Computed values

Eu2Ir2I (space group P-6m2) was studied in r2SCAN meta-GGA, where its A({0001})/A_total from the Wulff construction equals 47 %.